* hydroxylated α-cristobalite SiO<sub>2</sub>(101) (single silanols, 4.9 OH/nm²), C atom (in C4H13MoN2; bonded to 3 H and N; 2.5 Å above the adsorbate-free surface's top heavy atom; one of 2 alike) of the adsorbed product of the step O-Mo(NMe2)3* → O-MoH(NMe2)2* + MeN=CH2 (earlier: Mo(NMe2)4 binds at O-H and loses NMe2 as HNMe2), surface coverage 0.61 nm⁻²: HSE06 ΔSCF on r2SCAN+rVV10 geometries (remark: not checked against measurements; not fully relaxed in its magnetic state; the product may have lower forms) core-level C 1s binding-energy shift (relative to C bonded to 3 H and N in gaseous Mo(NMe2)4) 0.91 eV